Pb3Si2C3, lead-site arsenic (next to 1 C) in a sheet, x_As = 16.7%
functional: GGA-PBEsol
DOS near E_F (about ±0.4 eV): 0.187 states/eV per atom

silver (Fm-3m)
functional: WC+SOC
DOS near E_F (about ±0.4 eV): 0.278 states/eV per atom